Computed values

tetragonal Cu₂SrO₃ in P4/mmm / r2SCAN meta-GGA / enthalpy of formation -1.34 eV atom⁻¹